Computed values

According to r2SCAN, CoRuPt2Ni6Al6 [Imm2] has a ΔH<sub>f</sub> of -0.52 eV/atom.
At the HSE06 level, the neutral rhodium vacancy (5-fold site) in SrRh<sub>6</sub>Ge<sub>3</sub>Si [P-6m2, No. 187] (relative to the pure elements, supercell of 33 atoms) (remark: doubtful: it includes the strain energy of another functional's geometry) shows a ΔE<sub>f</sub> of 2.52 eV.
At the HSE06 level, BaAg<sub>2</sub>GeS<sub>4</sub> [I222, No. 23] shows a theoretical lowest direct band-gap energy E<sub>dir</sub> of 2.006 eV.
According to r2SCAN+SOC, magnesium substituting for bismuth in Bi<sub>2</sub>Pd [Fm-3m, No. 225] (site fraction 1/16) has a N(E) within ~0.4 eV of E<sub>F</sub> of 0.420 states/eV per atom.
According to r2SCAN, the neutral nickel vacancy (site 2 of 2) in MnNi<sub>6</sub>Zn [P-6m2, No. 187] (simulation box of 24 atoms) has a N(E) within ~0.4 eV of E<sub>F</sub> of 0.773 states/eV per atom, a spin polarization near E<sub>F</sub> of -48.89 %, a net spin magnetic moment per cell of 20.63 Bohr magnetons and a maximum site-projected spin moment of 3.732 Bohr magnetons.
According to PET-OMat-S (machine-learned potential), ordered Pt<sub>2</sub>Al<sub>1.5</sub>In<sub>1.5</sub> [Cm, No. 8] has a G<sub>H</sub> of 48.24 GPa, a Hill Young's modulus E<sub>H</sub> of 128.4 GPa, a highest Γ-point phonon frequency of the simulation cell of 305.1 1/cm, an enthalpy of mixing ΔH<sub>mix</sub> from the P-3m1 end members Pt<sub>2</sub>In<sub>3</sub> and Pt<sub>2</sub>Al<sub>3</sub> of 42.16 meV atom⁻¹, a Voigt-Reuss-Hill Poisson ratio ν<sub>VRH</sub> of 0.331 and an aggregate compressional wave velocity V<sub>P</sub> of 4.187 km/s.
According to MS0, Sn substituting for Si (site 3 of 6) in GeSi3 [P3m1] (1 in 24) (remark: doubtful: it includes the strain energy of another functional's geometry) has an energy of substitution of 0.76 eV.
According to HSE06, Cd substituting for Zr in Co2ZrSi2 [I4/mmm] (1 in 5) (remark: doubtful: it includes the strain energy of another functional's geometry) has an energy of substitution of 3.81 eV.
At the HSE06 level, Ta substituting for La in tetragonal LaVO4 [I41/amd] (1 in 6) shows a theoretical HOMO-LUMO energy gap ΔE<sub>HL</sub> of 2.327 eV, a net spin magnetic moment per cell of 2 Bohr magnetons and a maximum site-projected spin moment of 0.736 Bohr magnetons.
According to PBEsol, a (311) slab of YbAl<sub>3</sub> (ytterbium trialuminide) (thickness ≈ 8 Å) has an E<sub>vac</sub> − E<sub>F</sub> of 3.53 eV.
At the r2SCAN level, TaSe<sub>3</sub> (tantalum triselenide) [P2<sub>1</sub>/m, No. 11] shows a N(E) within ~0.4 eV of E<sub>F</sub> of 0.169 states/eV per atom.
According to PBEsol, a (100)-oriented CaZn<sub>2</sub>GaAl surface [I-4m2, No. 119] (4.1 Å thick) has an E<sub>vac</sub> − E<sub>F</sub> of 3.70 eV.
At the PBEsol level, NbMnRuIr [F-43m] shows a lattice parameter a of 6.163 Å, a mass per unit volume of 12.52 g/cc, an average nearest-neighbor distance of 2.669 Å and a shortest interatomic contact of 2.669 Å.
According to PBEsol, a (10-11)-oriented Li<sub>2</sub>BaCd<sub>2</sub>Ge<sub>2</sub> surface [R-3m, No. 166] (7.8 Å thick) has a N(E) within ~0.2 eV of E<sub>F</sub> of 0.226 states/eV per atom.
At the HSE06 level, RbLi2BrCl2 [Immm] shows an average bond length from Br to its 2 closest atoms of 2.584 Å.
At the PBEsol level, a (10-10) slab of YPt<sub>2</sub>Ga (ca. 11 Å thick, in the ordered crystal's own setting, outermost Pt sites occupied by Ni) shows an average nearest-neighbor distance of 2.584 Å, a geometric thickness (center to center of the outermost atoms) of 9.556 Å and a substituent–host nearest-neighbor distance in the film of 2.429 Å.
According to r2SCAN+rVV10, copper substituting for rhodium in Mg<sub>6</sub>Rh<sub>2</sub>Pt [P-3m1, No. 164] (site fraction 1/8) has a N(E) within ~0.4 eV of E<sub>F</sub> of 0.341 states/eV per atom.
According to r2SCAN+D3(BJ), a neutral hydrogen interstitial in CaGa<sub>2</sub>O<sub>4</sub> (calcium gallate) [Fd-3m, No. 227] (relative to the pure elements, supercell of 28 atoms) (remark: doubtful: the cells may differ in a second way, such as a distortion that only some of them made, so their differences needn't come from the stated change) has a ΔE<sub>f</sub> of 1.99 eV.
According to mBEEF, a (110)-oriented TaPd<sub>2</sub>Zn surface [P4/mmm, No. 123] (8.0 Å thick) (remark: doubtful: it includes the strain energy of another functional's geometry) has an E<sub>surf</sub> of 1.91 J/m^2.
According to LDA, the (110) surface of BeO [F-43m] (5.4 Å film) has an E<sub>surf</sub> of 1.85 J/m^2.
According to PBEsol+DMFT, the neutral indium vacancy in Y<sub>6</sub>FeIn<sub>2</sub> [P-62m, No. 189] (simulation box of 27 atoms) has a largest persistent d-electron local moment in the paramagnet of 0.260 Bohr magnetons and an instantaneous d-shell moment (maximum over sites) of 1.804 Bohr magnetons.
According to r2SCAN, zinc substituting for arsenic (3-fold site) in Cd<sub>2</sub>GeAs<sub>4</sub> [Pnma, No. 62] (site fraction 1/16) has a lattice parameter a of 7.246 Å, a cell length b of 7.595 Å, a lattice constant c of 12.76 Å, an average distance from the dopant site to its 3 nearest neighbors of 2.351 Å and a relative change in volume per atom of 1.184 %.
At the DD-RSH-CAM level, zirconium substituting for calcium in CaAl<sub>2</sub>O<sub>4</sub> (monocalcium aluminate) [P2<sub>1</sub>/m, No. 11] (site fraction 1/4) shows a theoretical widest band gap in the vicinity of the Fermi level of 4.887 eV, a theoretical HOMO-LUMO energy gap ΔE<sub>HL</sub> of 2.940 eV, a net spin magnetic moment per cell of 2 Bohr magnetons and a maximum site-projected spin moment of 1.273 Bohr magnetons.
At the vdW-DF3-opt2 level, SbAs<sub>2</sub>Se<sub>6</sub> [C2/c, No. 15] shows a N(E) within ~0.4 eV of E<sub>F</sub> of 0.312 states/eV per atom.